Calculated properties

## SiO2-on-silicon system with (110) substrate orientation, Si atom (bonded to 3 Si at 2.35 to 2.42 Å; 2.1 Å from the defect's centre; 4.9 Å into the Si from the interface) at a Si vacancy (charge -2; 4.8 Å into the Si from the interface) in a stack
HSE06 results
remark: one small model of the interface
ground-state Si partial charge from intrinsic atomic orbitals: -0.13 e

## Si0.75Ge0.25(001)/SiO2 heterostructure with the Si0.75Ge0.25 epitaxially strained to Si, Si atom (bonded to 1 H at 1.46 Å, 1 O at 1.64 Å and 2 Si at 2.33 to 2.35 Å; 0.7 Å into the Si0.75Ge0.25 from the interface) in a stack
HSE06 results
remark: one small model of the interface; the alloy is an ordered stand-in
ground-state Si partial charge from intrinsic atomic orbitals: 0.69 e

## Si3N4-on-silicon system with (001) substrate orientation, Si atom (bonded to 4 N at 1.67 to 1.76 Å; 2.2 Å from the defect's centre; 1.7 Å into the amorphous Si3N4 from the interface) at an N dangling bond (backed by two Si) with added F (charge 0; at the interface) in a stack
HSE06 results
remark: one small model of the interface
ground-state Si partial charge from intrinsic atomic orbitals: 1.45 e

## o-Hf0.5Zr0.5O2(100) on a-SiO2, Si atom (bonded to 4 O at 1.56 to 1.82 Å; 2.8 Å from the defect's centre; 4.6 Å into the amorphous SiO2 from the interface) at an O vacancy (charge +2; 3.3 Å into the amorphous SiO2 from the interface) in a stack
HSE06 results
remark: one small model of the interface; the alloy is an ordered stand-in
ground-state Si partial charge from intrinsic atomic orbitals: 1.83 e

## Al2O3/SiO2 gate stack on Si(001), Si atom (bonded to 1 O at 1.65 Å and 2 Si at 2.33 to 2.35 Å; 0.0 Å from the defect's centre; 0.5 Å into the Si from the Si/SiO2 interface at the channel's lower face) at a Si dangling bond (backed by two Si and one O) (charge 0; spin moment 1 μB; 0.5 Å into the Si from the Si/SiO2 interface at the channel's lower face) in a stack
HSE06 results
remark: one small model of the interface
ground-state Si partial charge from intrinsic atomic orbitals: 0.54 e

## HfO2/SiO2 on Si(001), Si atom (bonded to 1 H at 1.46 Å and 3 O at 1.61 to 1.62 Å; bonded to the added H; 2.9 Å into the amorphous SiO2 from the SiO2/HfO2 interface nearest the channel's upper face) at interstitial H (charge -1; 2.2 Å into the amorphous SiO2 from the Si/SiO2 interface at the channel's upper face) in a stack
HSE06 results
remark: one small model of the interface; includes a wider rearrangement of the stack
ground-state Si partial charge from intrinsic atomic orbitals: 1.56 e

## SiO2 on the polar faces of 4H-SiC (model 2), Si atom (bonded to 1 O at 1.63 Å and 3 C at 1.88 to 1.89 Å; 0.7 Å into the 4H-SiC from the interface at the Si face (0001) of 4H-SiC) in a stack
HSE06 results
remark: one small model of the interface
ground-state Si partial charge from intrinsic atomic orbitals: 1.30 e

## HfO2/SiO2/Si0.75Ge0.25(001) (channel strained to Si), Si atom (bonded to 4 O at 1.62 to 1.63 Å; 2.4 Å into the amorphous SiO2 from the Si0.75Ge0.25/SiO2 interface at the channel's lower face) in a stack
HSE06 results
remark: one small model of the interface; the alloy is an ordered stand-in
ground-state Si partial charge from intrinsic atomic orbitals: 1.83 e

## Hf0.5Zr0.5O2/SiO2 gate stack on Si(001), Si atom (bonded to 1 O at 1.64 Å and 3 Si at 2.33 to 2.44 Å; 0.6 Å into the Si from the Si/SiO2 interface at the channel's lower face) in a stack
HSE06 results
remark: one small model of the interface
ground-state Si partial charge from intrinsic atomic orbitals: 0.59 e

## Si2N2O on Si(001), Si atom (bonded to 4 N at 1.69 to 1.77 Å; 3.8 Å into the amorphous Si2N2O from the interface) in a stack
HSE06 results
remark: one small model of the interface
ground-state Si partial charge from intrinsic atomic orbitals: 1.51 e

## Al2SiO5 on (0001) GaN, Si atom (bonded to 4 O at 1.56 to 1.68 Å; 4.7 Å into the amorphous Al2SiO5 from the interface at the Ga face (0001) of GaN) in a stack
HSE06 results
remark: one small model of the interface
ground-state Si partial charge from intrinsic atomic orbitals: 1.77 e

## a-SiO2 on a-InGaZnO4 (model 2), Si atom (bonded to 3 O at 1.61 to 1.62 Å and 1 N at 1.69 Å; bonded to the added N; 5.2 Å into the amorphous SiO2 from the interface) at an O vacancy with added NH (charge 0; 6.3 Å into the amorphous SiO2 from the interface) in a stack
HSE06 results
remark: one small model of the interface
ground-state Si partial charge from intrinsic atomic orbitals: 1.78 e

## Si3N4 on the polar planes of Al0.25Ga0.75N, Si atom (bonded to 3 N at 1.72 to 1.75 Å; 1.8 Å from the defect's centre; 3.9 Å into the amorphous Si3N4 from the interface at the metal face (0001) of Al0.25Ga0.75N) at an N vacancy (charge 0; spin moment 1 μB; 3.4 Å into the amorphous Si3N4 from the interface at the metal face (0001) of Al0.25Ga0.75N) in a stack
HSE06 results
remark: one small model of the interface
ground-state Si partial charge from intrinsic atomic orbitals: 1.09 e

## Si4O5N2 on Si(001), Si atom (bonded to 4 O at 1.59 to 1.77 Å; 1.8 Å from the defect's centre; 4.2 Å into the amorphous Si4O5N2 from the interface) at an N vacancy (charge +1; 3.0 Å into the amorphous Si4O5N2 from the interface) in a stack
HSE06 results
remark: one small model of the interface; atoms move off their sites
ground-state Si partial charge from intrinsic atomic orbitals: 1.82 e

## HfO2/SiO2 on Si0.5Ge0.5(001) strained to Si, Si atom (bonded to 4 O at 1.62 to 1.63 Å; 2.4 Å into the amorphous SiO2 from the Si0.5Ge0.5/SiO2 interface at the channel's lower face) in a stack
HSE06 results
remark: one small model of the interface; the alloy is an ordered stand-in
ground-state Si partial charge from intrinsic atomic orbitals: 1.83 e

## amorphous HfO2 on amorphous SiO2 (model 2), Si atom (bonded to 4 O at 1.60 to 1.62 Å; 4.4 Å into the amorphous SiO2 from the interface) in a stack
HSE06 results
remark: one small model of the interface
ground-state Si partial charge from intrinsic atomic orbitals: 1.84 e

## structural model 2 of the SiO2 film on Si3N4, Si atom (bonded to 1 O at 1.64 Å and 3 N at 1.74 to 1.81 Å; 0.9 Å into the amorphous Si3N4 from the interface) in a stack
HSE06 results
remark: one small model of the interface
ground-state Si partial charge from intrinsic atomic orbitals: 1.56 e

## Si0.5Ge0.5(001)/SiO2 heterostructure with the Si0.5Ge0.5 epitaxially strained to Si, Si atom (bonded to 1 N at 1.63 Å, 1 O at 1.64 Å, 1 Ge at 2.37 Å and 1 Si at 2.39 Å; bonded to the added N; 0.8 Å into the Si0.5Ge0.5 from the interface) at an O vacancy with added N (charge -1; 0.1 Å into the Si0.5Ge0.5 from the interface) in a stack
HSE06 results
remark: one small model of the interface; the alloy is an ordered stand-in; includes a wider rearrangement of the stack; atoms move off their sites
ground-state Si partial charge from intrinsic atomic orbitals: 1.05 e

## ZrO2/SiO2 gate stack on Si(001), Si atom (bonded to 2 O at 1.62 to 1.65 Å and 2 Si at 2.38 to 2.40 Å; 0.3 Å into the Si from the Si/SiO2 interface at the channel's lower face) in a stack
HSE06 results
remark: one small model of the interface
ground-state Si partial charge from intrinsic atomic orbitals: 1.08 e